DFT results

amorphous HfO2 with 6.7 OH/nm², reaction C8H18O3P* + H2O → OctPO3H2 + OH* at a full inhibitor layer of octylphosphonic acid (bound by OctPO3H2 + OH* → PC8H17O3* + H* + H2O; 5.0 per nm²), 1.19 nm² cell, gas at 10 Pa | transition-state theory on HSE06-D3(BJ)//r2SCAN+rVV10 (remark: r2SCAN+rVV10 missed its lab check on layers' densities and losses; a higher saddle may lie on the way; an unconfirmed saddle; one patch of a glass that a learned potential made; other bonds change too; the top comes before the co-reactant splits; with estimated vibrations) | Arrhenius activation energy of the reaction from the adsorbed state at 250 °C: 0.76 eV | log10 of the forward rate constant from the adsorbed state (s⁻¹) at 250 °C: 7.7 | log10 of the reaction probability at 250 °C: -11.9
a-Si3N4 with 4.3 NH2/nm² and 4.3 NH/nm², reaction N-H* + HfCl4 → N-HfCl3* + HCl at a full inhibitor layer of phenol (bound by phenol → C6H5O* + H*; 1.7 per nm²), less one molecule per cell,, 1.16 nm² cell, gas at 10 Pa | transition-state theory on ωB97M-V//r2SCAN+rVV10 (remark: not checked against measurements; its edge-sharing tetrahedra may be unusually reactive; one patch of a glass that a learned potential made; the slab has a lower form; with estimated vibrations) | Arrhenius activation energy of the reaction from the adsorbed state at 250 °C: 0.31 eV | log10 of the forward rate constant from the adsorbed state (s⁻¹) at 250 °C: 10.2 | log10 of the reaction probability at 250 °C: 0.0
amorphous SiO2 with 4.1 OH/nm², reaction O-H* + Co(iPr-amd)2 → O-Co(iPr-amd)* + HiPr-amd (Co(iPr-amd)2 = bis(N,N'-diisopropylacetamidinato)cobalt), 1.45 nm² cell, gas at 10 Pa | transition-state theory on optB88-vdW//r2SCAN+rVV10 (remark: r2SCAN+rVV10 missed its lab check on sticking probabilities; from a constrained structure, not a true saddle; one patch of a glass that a learned potential made; the slab has a lower form; with estimated vibrations) | Arrhenius activation energy of the reaction from the adsorbed state at 250 °C: 0.62 eV | log10 of the forward rate constant from the adsorbed state (s⁻¹) at 250 °C: 3.3 | log10 of the reaction probability at 250 °C: -0.8
bare Cu(111) slab, reaction [C4H9S]* + AlH3(NMe3) → H* + [C4H9S]AlH2(NMe3) (AlH3(NMe3) = trihydrido(trimethylamine)aluminium) at a full inhibitor layer of butanethiol (bound by BuSH → C4H9S* + ½ H2; 6.1 per nm²), less one molecule per cell,, 1.48 nm² cell, gas at 10 Pa | transition-state theory on optB88-vdW//r2SCAN+rVV10 (remark: not checked against measurements; from a constrained structure, not a true saddle; the top may be a constrained point on the way into the layer; with estimated vibrations) | Arrhenius activation energy of the reaction from the adsorbed state at 250 °C: 0.44 eV | log10 of the forward rate constant from the adsorbed state (s⁻¹) at 250 °C: 7.9 | base-10 logarithm of the reverse rate coefficient in s⁻¹ at 250 °C: 4.7 | log10 of the reaction probability at 250 °C: -5.0
bare W(110) slab, reaction [C3H4F3S]* + MoCl5 → Cl* + [C3H4F3S]MoCl4* at a full inhibitor layer of CF3C2H4SH (bound by CF3C2H4SH → C3H4SF3* + ½ H2; 6.1 per nm²), less one molecule per cell,, 1.48 nm² cell, gas at 10 Pa | transition-state theory on optB88-vdW//r2SCAN+rVV10 (remark: not checked against measurements; from a constrained structure, not a true saddle; the reference layer relaxed to a lower form; the top may be a constrained point on the way into the layer; with estimated vibrations) | Arrhenius activation energy of the reaction from the adsorbed state at 400 °C: 1.23 eV | log10 of the forward rate constant from the adsorbed state (s⁻¹) at 400 °C: 2.5 | base-10 logarithm of the reverse rate coefficient in s⁻¹ at 400 °C: -12.3 | log10 of the reaction probability at 400 °C: -10.6
clean TiN (100) facet, reaction TiI4 → TiI3* + I* at a full inhibitor layer of butanethiol (bound by BuSH → C4H9S* + ½ H2; 5.6 per nm²), 1.78 nm² cell, gas at 10 Pa | transition-state theory on rev-vdW-DF2//r2SCAN+rVV10 (remark: not checked against measurements; from a constrained structure, not a true saddle; its electronic state is in doubt; the inhibitors move aside, over an unknown barrier; the reference layer relaxed to a lower form; with estimated vibrations) | Arrhenius activation energy of the reaction from the adsorbed state at 400 °C: 3.75 eV | log10 of the forward rate constant from the adsorbed state (s⁻¹) at 400 °C: -15.8 | log10 of the reaction probability at 400 °C: -31.2
bare Ru(0001) slab, reaction Ru(EtCp)2 → C14H17Ru* + H* (by C-H scission; Ru(EtCp)2 = bis(ethylcyclopentadienyl)ruthenium) at a full inhibitor layer of (tert-butyl)(dimethylamino)dimethylsilane (bound by SiMe2(tBu)(NMe2) → SiC8H20N* + ½ H2; 1.9 per nm²), less one molecule per cell,, 1.57 nm² cell, gas at 10 Pa | transition-state theory on optB88-vdW//r2SCAN+rVV10 (remark: not checked against measurements; an unconfirmed saddle; the inhibitors move aside, over an unknown barrier; with estimated vibrations) | Arrhenius activation energy of the reaction from the adsorbed state at 250 °C: 0.38 eV | log10 of the forward rate constant from the adsorbed state (s⁻¹) at 250 °C: 9.5 | base-10 logarithm of the reverse rate coefficient in s⁻¹ at 250 °C: 6.4 | log10 of the reaction probability at 250 °C: 0.0